body-centered cubic W, Sn<sub>W</sub>, on 1 of 54 sublattice sites
functional: r2SCAN
remark: doubtful
substitution energy: 1.42 eV

SrBeSbH [P3m1], As<sub>Sb</sub>, on 1 of 9 sublattice sites
functional: r²SCAN-L
remark: doubtful: it includes the strain energy of another functional's geometry
substitution energy: -0.33 eV

Ba<sub>2</sub>GeP<sub>2</sub> [P2<sub>1</sub>/c], Sn<sub>Ge</sub>, on 1 of 8 sublattice sites
functional: HSE06
substitution energy: 0.35 eV

InAl<sub>4</sub>BAs<sub>6</sub> [P3m1], S<sub>As</sub> (site 4 of 6), on 1 of 24 sublattice sites
functional: SOGGA
remark: doubtful: it includes the strain energy of another functional's geometry
substitution energy: -0.08 eV

α-Zn3P2 [P42/nmc], Ti substituting for Zn (site 1 of 3), 1 in 24
functional: SCAN+rVV10
remark: doubtful: it includes the strain energy of another functional's geometry
substitution energy: -0.24 eV

BaBiSe<sub>3</sub> [P-1], Br<sub>Se</sub> (5-fold site), on 1 of 18 sublattice sites
functional: r2SCAN
remark: doubtful
substitution energy: -0.37 eV

Nb3Ir [Pm-3n], Lu substituting for Nb, 1 in 24
functional: r2SCAN
remark: doubtful
substitution energy: 0.71 eV

LaAuS<sub>2</sub> [Pc], As<sub>S</sub> (next to 2 Au), on 1 of 16 sublattice sites
functional: optB88-vdW
remark: doubtful: it includes the strain energy of another functional's geometry
substitution energy: 2.02 eV